Simulation summary

Within HSE06 on r²SCAN geometries, a Zn atom (bonded to 4 O; 3.95 Å from the defect) at an O vacancy holding two H (charge 0; as two H on metals; the missing O was bonded to 2 In and 2 Zn; nearest metals Zn at 1.8 Å, Zn at 2.0 Å, In at 2.2 Å, Ga at 3.4 Å and Ga at 3.5 Å) in amorphous InGaZnO4 (cooled at 270 K/ps) (remark: such values missed their lab check; a learned potential made the glass; includes a lasting rearrangement of the glass) is found to have a C_Q(⁶⁷Zn) of -14.7 MHz.

The reaction Mo(cht)(CO)3 → C10H7MoO3* + H* (by C-H scission; Mo(cht)(CO)3 = tricarbonyl(cycloheptatriene)molybdenum) on bare ruthenium(0001) (1.01 nm² cell) was studied in r²SCAN+rVV10 (remark: this method missed its lab check on barriers), where its ETS − E(separated reactants) equals -4.18 eV.

Within rev-vdW-DF2//r²SCAN+rVV10, SnCl4 adsorbed on amorphous Si3N4 with 4.3 NH2 and 4.3 NH per nm² (1.16 nm² cell) (remark: not checked against measurements; one patch of a glass that a learned potential made; the slab has a lower form) is found to have a molecular E_ads, negative for exothermic adsorption of -1.39 eV.

Within transition-state theory on optB88-vdW//r²SCAN+rVV10 (no better than guessing on published processes), the initial uptake of bis(ethylcyclopentadienyl)ruthenium after the inhibitor methoxytrimethylsilane (100 Pa; a full layer wherever it stays) on uncovered Ru(0001) compared with a SiOCH surrogate, methylated amorphous SiO2 carrying 2.8 Si-bound CH3 and 1.4 OH per nm² (precursor at 10 Pa) (remark: r2SCAN+rVV10 missed its lab check on sticking probabilities; first steps on ideal surfaces, not a film's selectivity; one patch of a glass that a learned potential made; the slab may have a lower form; this approach missed its lab check on selectivity; uptake on Ru(0001) is rough; uptake on SiOCH may be too high) is found to have a decadic logarithm of the uptake rate ratio r(Ru(0001))/r(SiOCH) at 250 °C of 5.2 and a decadic logarithm of the uptake rate ratio r(Ru(0001))/r(SiOCH) at 350 °C of 3.5.

gaseous Sn(OMe)2 (name: dimethoxotin) was studied in binary-encounter-Bethe (BEB) theory on Hartree-Fock orbitals with an ωB97M-V threshold (remark: not checked against measurements), where its electron collisional ionisation rate coefficient in a Maxwellian plasma with kT_e = 2 eV equals 3.1e-16 m³/s, its electron collisional ionisation rate coefficient in a Maxwellian plasma with kT_e = 3 eV equals 2.5e-15 m³/s, its electron collisional ionisation rate coefficient in a Maxwellian plasma with kT_e = 5 eV equals 1.6e-14 m³/s and its electron collisional ionisation rate coefficient in a Maxwellian plasma with kT_e = 10 eV equals 8.3e-14 m³/s.

Within HSE06 (relaxed in HSE06), F on O's site in amorphous Ga-Zn oxide (Ga:Zn = 1:1) (at an O site originally bonded to Ga at 1.84 Å, Ga at 1.89 Å, Zn at 1.91 Å, Fermi level at the conduction band minimum, against ½F2 and ½O2) (remark: a learned potential made the glass; not checked against measurements; one site in one model; includes a lasting rearrangement of the glass) is found to have a charged-state formation energy (q = -1) of 0.16 eV.

Within r²SCAN-D4//ωB97X-D3(BJ), the gas-phase dissociative ionization e⁻ + Ta(SiMe3)F4 → Ta(SiMe3)F3⁺ + F + 2 e⁻ (remark: not checked against measurements) is found to have a 0 K thermochemical limit for the reaction of 12.70 eV.

An O atom (bonded to 2 In and 1 Ga; 3.08 Å from the defect) at an O vacancy holding one H (charge +1; as H on metal; the missing O was bonded to 2 In and 1 Ga; nearest metals Ga at 1.6 Å, In at 2.2 Å, In at 2.6 Å, In at 3.2 Å and In at 3.6 Å) in amorphous 3:1:1 indium-gallium-zinc oxide was studied in r²SCAN (remark: such values missed their lab check; a learned potential made the glass), where its nuclear quadrupole coupling constant C_Q of ¹⁷O equals 5.49 MHz and its EFG tensor asymmetry equals 0.39.

scission of CH3CH(CH3)O* into CH3C(CH3)O* and H* on γ-TiAl(110) terminated by Al was studied in harmonic transition-state theory on r²SCAN+rVV10//rev-vdW-DF2 (remark: the same calculation in rev-vdW-DF2 missed its lab check on barriers; the slab's lower magnetic state isn't used), where its lg(k_fwd/s⁻¹) at 200 °C equals -3.9, its lg(k_fwd/s⁻¹) at 300 °C equals -1.1, its lg(k_fwd/s⁻¹) at 400 °C equals 0.9 and its lg(k_rev/s⁻¹) at 300 °C, site-normalised, unit coverages equals -0.1.

MoO2Cl2 adsorbed on a full inhibitor layer of hexanethiol (bound by HexSH + OH* → C6H13S* + H2O; 4.5 per nm²) on amorphous Al2O3 with 7.2 OH per nm² (1.11 nm² cell, gas at 10 Pa) was studied in transition-state theory on r²SCAN+rVV10 (remark: not checked against measurements; one patch of a glass that a learned potential made; the slab has a lower form; with estimated vibrations), where its log10 of the equilibrium fractional coverage of the molecular (non-dissociated) precursor state at 400 °C, ignoring its reactions equals -10.3.

Within r²SCAN+rVV10, an unsupported (011) nanosheet comprising 5 cationic layers of orthorhombic Pbcn-ZrO2 (indexed on a 5.0 × 5.6 × 5.2 Å cell, bare) (remark: the same calculation in HSE06 missed its lab check; the Pbcn crystal isn't quite a minimum; it may have no barrier to the lower form; only metastable; the k-mesh can miss a band edge) is found to have an IE from the bulk valence band edge (two-face mean) of 6.65 eV.

Within PBE0-D3(BJ), gaseous [Hf(OEt)4]2 is found to have a molecular dipole moment of 0.25 D, a HOMO energy, E_HOMO of -7.21 eV, a calculated ε_LUMO − ε_HOMO of 6.96 eV, an E_ZPVE of 1475.6 kJ mol⁻¹, a standard molar entropy at 298 K of 1013 J/(mol K) and a harmonic wavenumber of the strongest infrared band of 1211 cm⁻¹.

Within r²SCAN+rVV10, one Cu atom on free-standing monolayer h-BN with a six-atom hole (one ring) (remark: this method missed its lab check) is found to have a binding energy at the global-minimum site with respect to the free atom, positive if bound of 4.14 eV, an energy change on moving one Cu atom from the bulk to its most stable site of 0.00 eV and an energy of the most strongly bound site measured from the adatom state on the pristine sheet of -3.56 eV.

Within LC-ωPBE-D3(BJ)/SMD//B3LYP-D4, acid hydrolysis of the Al–O bond in the Al2O3 cluster model Al(OH)F(H2O)-OAl(OH)2(H2O) by aqueous H3O⁺ (3 further explicit waters, etchant at 1 mol/L, hydrolysis) (remark: this method missed its lab check; the change with temperature is unreliable; the metal has fewer neighbors than in many solids, so may react far more easily than its film; the metal may hold too few waters; ωB97M-V's barriers on metals are below measured ones; forms with a further bridge, which can be much lower, were left out) is found to have a log₁₀(k_TST/s⁻¹) per bond (80 °C, [etchant] = 1 M) of 3.5 and a log₁₀(k_TST/s⁻¹) per bond (160 °C, [etchant] = 1 M) of 4.8.

SiClI3 adsorbed on Ni/Si-terminated NiSi(111) was studied in optB88-vdW//rev-vdW-DF2 (remark: the same calculation in rev-vdW-DF2 missed its lab check on binding energies), where its adsorption Gibbs free energy ΔG_ads(T, p) at T = 200 °C and p = 10 Pa, harmonic approximation equals 0.49 eV, its adsorption Gibbs free energy ΔG_ads(T, p) at T = 300 °C and p = 10 Pa, harmonic approximation equals 0.76 eV and its adsorption Gibbs free energy ΔG_ads(T, p) at T = 400 °C and p = 10 Pa, harmonic approximation equals 1.02 eV.

Within LDA on r²SCAN+rVV10 geometries, Mg in place of Al paired with O in place of N at the 180° domain wall on (10-10) in wurtzite AlN (the zigzag inversion boundary IDB*, charge 0, defect at (0.333, 0.667, 0) and (0.333, 0.667, -0.5) of the non-polar parent's cell, one defect per 93 Å² of wall, wall moving held flat) (remark: not checked against measurements) is found to have a domain-wall step barrier through the defect, easier direction of 2.898 eV, an energy barrier for the domain wall to step through the defect in the harder direction of 3.041 eV, a highest overall energy barrier for domain-wall motion past the defect in the easier direction of 3.127 eV, an overall activation energy for the domain wall to cross the defect, harder direction of 3.545 eV and a pristine-wall migration barrier for the same area of wall of 2.976 eV.

The reaction Y(acac)* + F* + Sn(acac)2(g) → Y(acac)2* + SnF(acac)(g) at a top Y atom (originally bonded to 3 O and 3 F) on Y2O3(111) (bixbyite, Ia-3, fluorinated surface, 3.1 F/nm²) (1.94 nm² cell) was studied in ωB97M-V//r²SCAN+rVV10 (remark: not checked against measurements; a state may be metastable), where its reaction energy for uptake of the ligand equals -0.08 eV.

the dissociation of adsorbed SiH4 into adsorbed SiH3 and H on F-precovered Mo(110) (10.7 F atoms per nm²) (1.12 nm² cell) was studied in r²SCAN+rVV10//rev-vdW-DF2 (remark: not checked against measurements; the layer rearranges into a higher form than its reference, and a lower one may exist; an adsorbed state may be short-lived; it may split as it lands; the layer has a lower arrangement that the search missed), where its ΔE of reaction with adsorbates at infinite separation equals -0.96 eV.

the gas-phase dissociation Si(vinyl)3⁻ → Si(vinyl)2 + C2H3⁻ was studied in ωB97M-V//ωB97X-D3(BJ) (remark: not checked against measurements), where its E_diss at 0 K equals 3.50 eV.

A surface N atom (bonded to 5 Ti, and to Al of the adsorbate; 0.1 Å above the adsorbate-free surface's top heavy atom) beside intact adsorbed AlMe3 on clean (100) surface of TiN (coverage 0.86 per nm²) was studied in RPBE ΔSCF on r²SCAN+rVV10 geometries (remark: its lab check passed, but had no case like this), where its N 1s binding energy (referenced to the Fermi level, calibrated to one measured line) equals 397.13 eV and its EB(N 1s) − EB(substrate N 1s) equals -0.09 eV.

The band of the bend of OH bonded to Ge (4 modes per cell) on Ge(100)-2×1 saturated with one OH and one H per dimer (OH groups aligned on one side of the row) (1.3 nm² cell) was studied in rev-vdW-DF2 (remark: not checked against measurements), where its IIR per cell (E ⊥ surface) equals 120 km/mol.

Within r²SCAN+rVV10, the reaction AsH3(g) → AsH2* + H* (dissociative adsorption) at the two atoms of one dimer (bare Si and bare Si) on clean Si(001)-2x1 with its in-plane lattice constant changed by +1.5% (2.44 nm² cell) (remark: this method missed its lab check on barriers) is found to have an activation barrier relative to the adsorbed state of 0.55 eV, a saddle-point energy relative to the separated reactants of -0.46 eV and a reverse barrier height Eb,rev of 2.11 eV.

substitutional Cu at the Al site of the Σ5 (310)[001] symmetric tilt grain boundary in CsCl-type IrAl (one solute atom per 0.85 nm²) was studied in r²SCAN (remark: not checked against measurements), where its lowest segregation energy, referenced to a substitutional site in bulk IrAl (negative values favour segregation) equals -0.06 eV.

Os at a substitutional site (Os_C) in C (carbon) (space group Fd-3m, No. 227) (in its lowest form at each charge) was studied in r²SCAN, where its lowest eigenvalue of the elastic dipole tensor in charge state -1, with the Fermi level at the VBM (positive for lattice expansion) equals 39.9 eV, its median eigenvalue of Pij for q = -1 and EF = Ev (positive = lattice expansion) equals 39.9 eV and its largest elastic dipole eigenvalue at charge -1, Fermi energy at the valence-band maximum (positive if the lattice expands) equals 44.7 eV.

OH⁻ attack on an InCl2(H2O)-SbH2 cluster representing InSb with In–Sb bond rupture in aqueous medium (3 further explicit waters, etchant at 1 mol/L, hydrolysis) was studied in r²SCAN-D4/SMD//B3LYP-D4 (remark: this method missed its lab check; no saddle was found, so a constrained structure stands in for it; includes the metal's uptake of water; the metal may hold too few waters), where its Gibbs energy of the first transition state relative to the separated reactants (In-Sb breaks, 25 °C) equals 74.7 kJ/mol.

the tetragonal (P42/nmc) phase of ZrO2 doped with Gd on 18.8% of cation sites, with 4.69% of the O sites vacant for charge compensation (stress-free, one quasi-random Zr26Gd6O61 cell) was studied in r²SCAN+rVV10 (remark: not checked against measurements; the tetragonal cell is distorted, and is tetragonal only on average; nearer to cubic than to tetragonal), where its arithmetic mean of the Voigt and Reuss bulk moduli equals 181 GPa and its polycrystalline shear modulus in the Hill approximation equals 59 GPa.

Within r²SCAN with a full core hole, an O atom (neighbours Ga at 1.84 Å (which has 4 O), Ga at 1.96 Å (5 O), Ga at 2.04 Å (4 O); 2.48 Å from the defect) at an O vacancy (charge 0; the missing O was bonded to 3 Ga; nearest metals Ga at 1.4 Å, Ga at 1.6 Å, Ga at 2.1 Å, Ga at 3.0 Å and Ga at 3.4 Å) in amorphous Ga2O3 (1 eV broadening, energy scale calibrated to ZnO's measured peak) (remark: such values missed their lab check; a learned potential made the glass) is found to have a photon energy at which the O K-edge absorption cross section first reaches 0.25 Mb of 531.91 eV, an O K-edge XAS intensity-weighted average energy (IWAE, 528–548 eV) of 538.42 eV, an energy position of peak 1 of 3 in the O K-edge X-ray absorption near-edge structure of 533.6 eV, an energy position of oxygen K-edge XANES peak 2 of 3 of 538.6 eV and an energy of the 3rd of 3 peaks in the O K-edge XAS spectrum of 542.8 eV.

Within r²SCAN+rVV10, w-Ga0.75Sc0.25N with mutually compensating cation and nitrogen vacancies (4.17% and 4.17% of the respective sublattices) (stress-free, one quasi-random Ga34Sc12N46 cell, uniform polarization reversal through the layered hexagonal structure) (remark: not checked against measurements; includes an atom's hop to another site) is found to have a ferroelectric switching barrier of 276.4 meV per formula unit and a ΔE(reversed − initial), same dopant site occupancy of 6.9 meV per formula unit.

The reaction AsH2* → AsH* + H* (decomposition of an adsorbed fragment; the group's H moves to a surface Ge atom that is three or more bonds from its site, and its As atom bonds to a surface Ge atom that is two bonds from its site) at the two atoms of one dimer (Ge-AsH2 and Ge-H) on otherwise clean Si(001)-2×1, with its top layer of Ge (2.36 nm² cell) was studied in rev-vdW-DF2//r²SCAN+rVV10 (remark: r2SCAN+rVV10 missed its lab check on barriers; a lower path may exist; other bonds change too; the saddle covers only part of the step), where its activation barrier equals 1.84 eV.

Mo at the coincidence interface of Ru(0001) with Si-terminated 3C-SiC(111) (substituting on the most compressed Ru site, one solute atom per 0.76 nm², matched at 4:3 surface cells, rotated by 30°, SiC strained by 1.4% and 1.4%) was studied in r²SCAN (remark: not checked against measurements; an idealized interface, with no sites tried inside the SiC), where its E_seg relative to a substitutional site in bulk Ru (negative if bound) equals -0.06 eV.

An O atom (bonded to 3 In and 1 Ga; 2.97 Å from the defect) at interstitial H (charge -1; as a hydroxyl; nearest metals Ga at 2.4 Å, Ga at 2.5 Å, In at 2.7 Å, Ga at 2.8 Å and In at 3.0 Å) in amorphous In-Ga oxide (In:Ga = 3:1) was studied in LAK on r²SCAN geometries (remark: such values missed their lab check; a learned potential made the glass; it may ionize in a larger cell; metals trap two of the electrons, and in HSE06 such forms are almost never as stable as charge +1; includes a lasting rearrangement of the glass), where its nuclear quadrupole coupling constant C_Q of ¹⁷O equals -2.59 MHz.

Within B3LYP-D4/C-PCM, the first transition state in the aqueous cleavage of the Si-N bond of Si(NH2)-NH at a corner of the cage Si4(NH)6, whose other corners bear H (a cluster model of silicon nitride) by HF2⁻ (3 further explicit waters, etchant at 1 mol/L, associative path; at this point: Si-F forms) is found to have an internuclear distance of the scissile Si–N bond to the leaving group of 1.773 angstrom, an imag. freq. (abs. value) of 146 cm⁻¹, an incipient Si–F bond length of 2.296 angstrom and a ∠(incoming group···central atom–leaving group) of 171 degrees.